DFT results

When monoclinic HfZr3C2N2 (#12) is calculated with HSE06, the electronic DOS in a window of about ±0.4 eV centered on the Fermi energy is 0.231 states/eV per atom.
When a neutral mercury vacancy in monoclinic Rb2PdHg2Cl8 (#12) (26 atoms per supercell, pure elements as reference) is calculated with r2SCAN+D3(BJ), the defect formation enthalpy ΔH_f is 1.8 eV.